DFT results

Q: What does r²SCAN give for CePd2Al3 in P6/mmm?
A: The net magnetic moment μ is 0.00 Bohr magnetons per atom.

Task: estimate the HSE result for Ba<sub>2</sub>SrMoO<sub>6</sub> in I4/m, #87.
Answer: computed minimum direct band gap 3.74 eV and mass density 5.89 g/cc